Simulation summary

PBE+D3 run on Ge5SiP6 (space group Cm), sheet, 1 layer finished: conduction band minimum below the vacuum level = 4.20 eV
PBE+D3(BJ) run on BiSbSeTe2 (space group P21/m), sheet, 1 layer finished: conduction band minimum below the vacuum level = 4.37 eV
PBE+D3 run on (110) LiSi₂N₃ surface (space group Cmc2₁), 4.6 Å film finished: conduction band minimum below the vacuum level = 1.93 eV
PBE+D3(BJ) run on ordered SnS₀.₅Se₁.₅ (space group Pm), freestanding sheet, 2 layers (remark: doubtful) finished: conduction band minimum below the vacuum level = 5.39 eV
r2SCAN+rVV10 run on GeSb₂Se₂Te₂ (space group R3m), freestanding sheet, 2 layers (remark: doubtful) finished: conduction band minimum below the vacuum level = 4.62 eV
DFT-PBE run on (101̄0) hexagonal-diamond germanium surface (space group P6₃/mmc), 10.4 Å film, hydrogen-capped finished: conduction band minimum below the vacuum level = 3.36 eV
DFT-HSE06 run on GeSSe, freestanding sheet, under -1% of biaxial strain in its plane (remark: doubtful) finished: conduction band minimum below the vacuum level = 5.58 eV
DFT (LDA) run on BiInSb2Te6 (space group Cm), sheet, 1 layer (remark: doubtful) finished: conduction band minimum below the vacuum level = 4.65 eV
rev-vdW-DF2 run on Hf2ZrSe6 (space group C2/m), sheet, 2 layers finished: conduction band minimum below the vacuum level = 5.32 eV
DFT (LDA) run on (001) trirutile magnesium tantalate surface, 18.4 Å film finished: conduction band minimum below the vacuum level = 5.21 eV
optB86b-vdW run on 3R-MoSSe (space group R3m), freestanding sheet, 1 layer (remark: doubtful) finished: conduction band minimum below the vacuum level = 4.48 eV
RPBE run on Pd2Pt2Te3SeS4, sheet (remark: doubtful) finished: conduction band minimum below the vacuum level = 3.65 eV
DFT (LDA) run on Zn₂PbGeO₄, freestanding sheet (remark: doubtful) finished: conduction band minimum below the vacuum level = 2.77 eV
DFT-PBEsol run on HfPtS₂Se₂ (space group Pm), freestanding sheet, 2 layers (remark: doubtful) finished: conduction band minimum below the vacuum level = 5.60 eV
HSE06@PBE run on rutile SnO2 (space group P42/mnm), (110) surface, 10.1 Å film finished: conduction band minimum below the vacuum level = 6.40 eV; vs lab value: SnO2 (P42/mnm): electron affinity 4.8 eV
DFT-PBE run on (110) tetragonal silver thiogallate surface, 4.1 Å film finished: conduction band minimum below the vacuum level = 3.84 eV